Computed values

Calculations on Ga$_{2}$GeSe [I$\bar{4}$2d, tetragonal] (external pressure of 4 GPa) with DFT (r2SCAN) yield a V/N of 22.4 Å^3/atom. Calculations on AgCuGa$_{2}$S$_{2}$Te$_{2}$ [C2, monoclinic] with DFT (r2SCAN) yield a V/N of 24.2 Å^3/atom. Calculations on NbMo2C2N [Amm2] with DFT-PBEsol yield a DOS within ~0.2 eV of E$_{F}$ of 0.197 states/eV per atom, a Hill-averaged shear modulus G$_{H}$ of 241.3 GPa, a Hill Young's modulus E$_{H}$ of 590.7 GPa, a Poisson's ratio from the Hill-averaged bulk and shear moduli of 0.224, a polycrystalline longitudinal sound velocity of 8.865 km s⁻¹ and an aggregate shear-wave velocity V$_{S}$ of 5.287 km s⁻¹. With DFT-PBEsol, we obtain for CdBe$_{3}$SeTe$_{3}$ [Amm2, orthorhombic] a V/N of 23.6 Å^3/atom.